r²SCAN+SOC gives VW3Rh8 (C2/m) a density of electronic states g(E) within roughly 0.4 eV on either side of the Fermi level of 0.808 states/eV per atom. HSE06 predicts that the (100) face of FeAsO₄ (Pmn2₁) (5.8 Å film) (remark: not the ground state) has a conduction band minimum below the vacuum level of 5.73 eV. SG4 predicts that Cl_{S} (next to 4 Ba and 2 La) in Ba₅La₃S₈ (R-3m) (1 in 16) (remark: doubtful: it includes the strain energy of another functional's geometry) has a substitution energy E_sub of 0.52 eV. vdW-DF predicts that SrCaYAgSe₄ (P2/m) has an E_f of -1.77 eV/atom. HSE06 predicts that BaPbCa₂Te₄ (P4/mmm) has a unit-cell parameter a of 4.679 angstrom, a c lattice constant of 6.616 angstrom, a ρ of 5.360 g/cc, an avg. NN distance rNN of 3.308 angstrom, a mean bond length at the Ba site for 6-fold coordination of 3.308 angstrom and a mean bond length at the Pb site for 6-fold coordination of 3.308 angstrom. r²SCAN gives the (010) face of InAlPSb (Cc) (8.5 Å film) an IP of 5.26 eV. HSE06 predicts that F substituting for O (1-fold site) in RbInMo2O8 (P-3m1) (1 in 24) has a theoretical largest energy gap near the Fermi level of 2.976 eV, a theoretical E_LUMO − E_HOMO of 2.601 eV and a cell spin magnetic moment of 1 μ_B. r²SCAN predicts that O_{F} (site 3 of 3) in Pd₂InF₈ (C2/m) (1 in 24) has a substitution energy E_sub of 2.73 eV.